formula & space group & functional & remark & result & lab value \\
\hline
SnIF & P4/nmm & MS2 & - & average volume per atom 26.9 Å3/atom & - \\
ScSi & Pnma & r2SCAN & - & density ρ 3.36 g/cc; energy relative to competing phases 6 meV atom⁻¹; cohesive energy (E_coh) 5.21 eV/atom; DOS at the Fermi level 0.45 per eV per atom & ScSi (Cmcm): density 3.363 g/cm³ (X-ray) \\
(010) NaAl₄W₃Re₄O₂₇ surface & Pmc2₁ & r2SCAN & perhaps lowered by a distortion & specific surface energy 1.05 J m-2 & - \\
K4CuIn5Se10 & C2 & r²SCAN+rVV10 & - & formation energy -0.94 eV/atom & - \\